First-principles data

[HISS] Hf4NiSi in I422, neutral V_Hf, cell size N_atoms = 24: electronic DOS in a window of about ±0.4 eV centered on the Fermi energy = 0.663 states/eV per atom
[PBEsol] HfPdAu2 in Pmmn (remark: without LO-TO splitting): ω_max(Γ) = 176 1/cm
[PBEsol] YRuAl11 in C2/m, Lu_Y, on 1 of 4 sublattice sites: energy of substitution = 0.44 eV
[r²SCAN] TaO2F in Imma, Nb_Ta, on 1 of 8 sublattice sites (remark: doubtful): energy of substitution = 0.73 eV
[r²SCAN] γ-Ni2SiO4, B_Ni, on 1 of 8 sublattice sites: M_tot per cell = 13 Bohr magnetons, largest atomic spin magnetic moment = 1.687 Bohr magnetons
[PBEsol] Sr4BiP2 in I-42d, Sn_Bi, 25% Sn doping: electronic DOS in a window of about ±0.4 eV centered on the Fermi energy = 0.654 states/eV per atom
[r²SCAN] Hf2Zr2SiC2 in Cmcm: K0 = 176 GPa
[HSE06] Ga2S2Se in I4_1md, Sn_Ga, on 1 of 12 sublattice sites (remark: doubtful: it includes the strain energy of another functional's geometry): energy of substitution = 1.97 eV
[r²SCAN] HgZn2S3 in R3m, Cu substituting for Zn (site 1 of 2), 1 in 8: lattice parameter a = 3.882 angstrom, unit-cell edge length c = 29.38 angstrom, mean dopant-site bond length (CN = 4) = 2.306 angstrom, volumetric strain based on volume per atom = -1.162 %
[PBEsol] AgBC4N4 in P-43m, Mo_Ag, on 1 of 4 sublattice sites: calculated largest eigenvalue gap in the neighborhood of the Fermi level = 1.402 eV, calculated electronic gap between occupied and empty levels = 0.000 eV
[r²SCAN] ZrTaC2 in Pmmn, (0 1 0)-oriented surface, 4.6 Å thick: surface energy σ = 1.81 J m-2
[LDA] ZnIn2S2Se2 in P1, I substituting for Se (site 2 of 2), 1 in 10 (remark: doubtful: it includes the strain energy of another functional's geometry): energy of substitution = 0.88 eV